PBEsol predicts that CsK3Pb2O6 (Pm, #6) (remark: doubtful: the cell and its end members may not have kept one structure) has an energy of mixing from Cs2PbO3 and K2PbO3 in the Cmcm structure of -2.457 meV/atom.